Calculated properties

With OFR2, we obtain for rhombohedral HgMn2GeO6 (space group #146) a net spin moment of 0.20 μ_B/atom. Calculations on orthorhombic OsCl4 (osmium tetrachloride) (space group #65) with HSE06+D3 yield a net spin moment of 0.00 μ_B/atom. With r2SCAN+rVV10, we obtain for MnSnS3 (space group P21/m) (spins ferromagnetic) a net spin moment of 0.91 μ_B/atom. With LDA, we obtain for VMn2Ge (space group P4/mmm) (-2.4% biaxial strain in the (100) plane) a net spin moment of 0.18 μ_B/atom. With r²SCAN, we obtain for trigonal Co5Ge (space group #164) (at p = 2.5 GPa) a net spin moment of 1.46 μ_B/atom. Calculations on monoclinic MnCo4Pt (space group #10) with GGA-PBEsol yield a net spin moment of 1.66 μ_B/atom. Calculations on tetragonal Fe7Co3PdNi3 (space group #99) with rev-vdW-DF2 yield a net spin moment of 1.81 μ_B/atom. Calculations on monoclinic VSnS2Se2 (space group #6) (biaxially strained by +3% in the (100) plane) with rev-vdW-DF2 yield a net spin moment of 0.10 μ_B/atom. Calculations on Ni3In2 (space group P-3m1) (on the lattice of Au3In2) with GGA-PBEsol yield a net spin moment of 0.11 μ_B/atom. With PBEsol+SOC, we obtain for cubic Fe3Zn (space group #225) a net spin moment of 1.69 μ_B/atom. With HLE17, we obtain for NdSF (space group P4/nmm) a net spin moment of 1.00 μ_B/atom. Calculations on cubic BaSrZrMnO6 (space group #216) (parallel spin configuration) with LDA yield a net spin moment of 0.30 μ_B/atom.